Computed values

1. tetragonal ScV4Ru5 [P4/mmm]: r²SCAN shear modulus 96.6 GPa, Young's modulus 253 GPa, Poisson ratio 0.31, density 8.97 g/cm³, hydrostatic bulk modulus 224 GPa, universal anisotropy index 0.02
2. orthorhombic Mg3PdCu [Cmcm]: r²SCAN nearest neighbours (Mg–Pd) 2.69 Å, nearest neighbours (Mg–Cu) 2.71 Å
3. cubic Na3SbO3 [I-43m]: r2SCAN shifted to the HSE06 gap onset of direct absorption at 10 per μm 4.12 eV, direct absorption at 589 nm 0.00 per μm, efficiency of an ideal solar cell 0.5 μm thick by direct absorption 0.0 %
4. monoclinic K2MnVCl6 [P2_1/c]: r2SCAN+U nearest neighbours (V–Cl) 2.52 Å, nearest neighbours (Mn–Cl) 2.54 Å, nearest neighbours (K–Cl) 3.13 Å
5. monoclinic HfTi6Mn2 [C2/m]: r²SCAN resistivity times mean free path along worst axis 33.9 ×10⁻¹⁶ Ω m²
6. tetragonal Ba2Zn3AlGe4 [P-4m2]: r²SCAN energy of formation -0.44 eV per atom
7. monoclinic Ba4TeI4 [C2/m]: r2SCAN+rVV10 electrons per atom (filled shells, I 5p) 5.7, band centre from the Fermi level (filled shells, I 5p) -5.09 eV
8. triclinic C12H20N12Na2NiO18 [P-1]: r2SCAN+rVV10 net moment 0.00 μB per atom
9. monoclinic MgSnP [C2/m], 119Sn Mössbauer effect: r2SCAN+rVV10 isomer shift against CaSnO3 or SnO2 (Sn) 1.87 mm/s, quadrupole splitting (Sn) -0.65 mm/s, field gradient Vzz (Sn) 7.80 ×10²¹ V/m², field gradient's asymmetry (Sn) 0.13
10. RbSnClF2 [Cm]: HSE calculated band gap 4.48 eV
11. Sr8Ag2Al [Cm]: r²SCAN plasma frequency 1.76 eV, rms Fermi velocity 2.68 ×10⁵ m/s, resistivity times mean free path 45.2 ×10⁻¹⁶ Ω m², lowest plasma frequency 1.53 eV, highest plasma frequency 1.87 eV, resistivity times mean free path along best axis 39.2 ×10⁻¹⁶ Ω m²
12. HoYCr2O8 [F222]: r2SCAN+U (remark: 4f levels left out) energy above hull 1 meV/atom, density 5.15 g/cm³, net moment without 4f moments 2 μB per formula unit
13. tetragonal MgVRu2 [P4/mmm]: r²SCAN plasma frequency 5.06 eV, rms Fermi velocity 4.71 ×10⁵ m/s, resistivity times mean free path 10.0 ×10⁻¹⁶ Ω m², lowest plasma frequency 3.56 eV, highest plasma frequency 5.66 eV, resistivity times mean free path along best axis 8.38 ×10⁻¹⁶ Ω m²
14. cubic LaPt4Sn12 [Im-3]: r²SCAN wavelength (dip in reflectance) 670 nm, reflectance (dip in reflectance) 54 %
15. Sc3Pd4P4 [Immm]: r²SCAN plasma frequency 2.71 eV, rms Fermi velocity 3.98 ×10⁵ m/s, resistivity times mean free path 28.7 ×10⁻¹⁶ Ω m², lowest plasma frequency 1.46 eV, highest plasma frequency 3.60 eV, resistivity times mean free path along best axis 17.3 ×10⁻¹⁶ Ω m²
16. monoclinic Sc3CuGa3 [C2/m]: r²SCAN bulk modulus 91 GPa